Q: What does hybrid DFT (HSE06) give for Ta on Hf's site next to Y on Zr's site in HfZrO4 (space group Pc) (polar orthorhombic phase, Hf and Zr in alternate (001) planes, charge -1, spin 1/2, about C1 symmetry)?
A: The N↑ − N↓ summed over all Hf atoms is 0.01 electrons, the N↑ − N↓ summed over all O atoms is 0.23 electrons, the N↑ − N↓ summed over all Ta atoms is 0.69 electrons, the N↑ − N↓ summed over all Y atoms is 0.00 electrons and the N↑ − N↓ summed over all Zr atoms is 0.07 electrons.

Q: What does PBEsol on HSE06 geometries give for the Lu_Hf–Y_Hf pair in monoclinic HfO₂ (q = -1, S = 1/2, approximately C1 symmetry) (remark: this charge is never the stable one)?
A: The N↑ − N↓ summed over all Hf atoms is -0.03 electrons, the N↑ − N↓ summed over all Lu atoms is 0.01 electrons, the N↑ − N↓ summed over all O atoms is 1.02 electrons and the N↑ − N↓ summed over all Y atoms is -0.01 electrons.